compound, symmetry, functional, mean distance from the Ba site to its 12 nearest neighbours [Å]
Ba2PdPtH8, C2/m, r2SCAN meta-GGA, 2.865